{"formula": "H1 Mo5 Se2 Ta1 Te6", "sg": "P3_1", "xc": "DFT (r2SCAN)", "ρ [g/cm^3]": 7.24, "formation energy ΔEcp relative to the most competing phases [meV atom⁻¹]": 60, "cohesive energy of the solid [eV per atom]": 4.19, "DOS at the Fermi level [per eV per atom]": 0.55}
{"formula": "C2 Ca1 N2 S2", "sg": "C2/c", "xc": "hybrid DFT (HSE06)", "theoretical smallest direct gap [eV]": 4.74}
{"formula": "Li2NiHfO4", "sg": "P4122", "case": "(111) surface", "xc": "r²SCAN+U", "surface energy [J/m²]": 1.20}
{"formula": "Ba1 Ge1 Ir2 Si1", "sg": "P4/nmm", "xc": "DFT (r2SCAN)", "total magnetic moment per atom [μ_B/atom]": 0.00}
{"formula": "Mn3 O8 P2", "sg": "P2_1/c", "xc": "r²SCAN+U", "total magnetic moment per atom [μ_B/atom]": 0.00}
{"formula": "Au1 Hf1 In1(210) surface", "sg": "F-43m", "xc": "DFT (r2SCAN)", "E_vac − EF [eV]": 4.12}
{"formula": "CsBeSbSiTe2", "sg": "P2221", "xc": "HSE06+D3", "volume [Å^3/atom]": 28.8}
{"formula": "Al1 Nb1 O3", "sg": "P2_1", "xc": "DFT (r2SCAN)", "ρ [g/cm^3]": 5.16, "formation energy ΔEcp relative to the most competing phases [meV atom⁻¹]": 29, "cohesive energy of the solid [eV per atom]": 6.63}
{"formula": "Mn9Al", "sg": "P4/nmm", "case": "species: O2", "xc": "DFT (r2SCAN)", "negative of the reaction energy for O2 uptake [eV per molecule]": 10.04, "first-step O2 uptake by mass [%]": 4.6}
{"formula": "Ga1 Li1 N4 Si2", "sg": "I-4", "xc": "hybrid DFT (HSE06)", "theoretical smallest direct gap [eV]": 4.87, "bandgap calculated with spin–orbit coupling (SOC) [eV]": 4.57, "ρ [g/cm^3]": 4.00, "formation energy ΔEcp relative to the most competing phases [meV atom⁻¹]": 25}
{"formula": "Mg2 O7 Zn5", "sg": "Cc", "xc": "hybrid DFT (HSE06)", "volume [Å^3/atom]": 11.9}
{"formula": "BeGaAsTe", "sg": "Pmn21", "xc": "hybrid DFT (HSE06)", "theoretical smallest direct gap [eV]": 2.30, "bandgap calculated with spin–orbit coupling (SOC) [eV]": 2.01}